BaPtS3 in P63/mmc by PET-OMat-S (machine-learned potential) -> c11 78.76 GPa, c12 31.35 GPa, c13 16.43 GPa, c33 86.59 GPa, c44 -13.39 GPa
CaZrN2 in I41/amd, #141 by PET-MAD-S 1.6 (machine-learned potential) -> c11 340.1 GPa, c12 80.68 GPa, c13 73.27 GPa, c33 309.8 GPa, c44 -127.3 GPa
In5Ga2NSb6 in R3m, #160 by PET-OMat-S (machine-learned potential) -> c11 -0.67 GPa, c12 91.01 GPa, c13 23.51 GPa, c33 82.88 GPa, c44 10.95 GPa
MgZr3N4 in Pm-3m, #221 by r2SCAN (remark: doubtful) -> c11 491.6 GPa, Poisson's ratio νH in the Hill approximation 0.214, longitudinal wave velocity of the polycrystalline aggregate 8.688 km/s
CoAg2AuIn2 in P3m1, #156 by PET-OMat-S (machine-learned potential) -> c11 134.8 GPa, c12 84.86 GPa, c13 64.11 GPa, c33 143.1 GPa, c44 13.13 GPa
Ir5Al in P4/mmm, #123 by PBEsol (remark: doubtful: the cell is unstable against strain in DFT) -> c11 234.1 GPa, c12 395.1 GPa, c13 234.9 GPa, c33 489.3 GPa, c44 119.6 GPa
Ga3Al5N7As in P3m1 by PET-OMat-S (machine-learned potential) -> c11 279.6 GPa, c12 97.24 GPa, c13 38.53 GPa, c33 180.4 GPa, c44 -40.94 GPa
Nb7Ti in I4/mmm, #139 by PET-OMat-S (machine-learned potential) -> c11 172.6 GPa, c12 167.7 GPa, c13 134.9 GPa, c33 205.3 GPa, c44 -3.08 GPa
NaCl3 in R-3m, #166 by vdW-DF-cx -> c11 15.46 GPa, c12 12.06 GPa, c13 16.22 GPa, c33 59.72 GPa, c44 -0.09 GPa
Fe3Cu in Pm-3m, #221 by PET-OMat-S (machine-learned potential) -> c11 131.1 GPa, c12 143.1 GPa, c13 131.2 GPa, c33 150.8 GPa, c44 76.58 GPa
W2MoCo2Si4 in P3m1, #156 by PET-OMat-S (machine-learned potential) -> c11 172.2 GPa, c12 139.9 GPa, c13 170.3 GPa, c33 206.1 GPa, c44 -12.21 GPa
Hf5WZn2 in I4/mmm, #139 by r2SCAN (remark: doubtful: the cell is unstable against strain in DFT) -> c11 193.8 GPa, c12 91.51 GPa, c13 113.0 GPa, c33 135.8 GPa, c44 88.09 GPa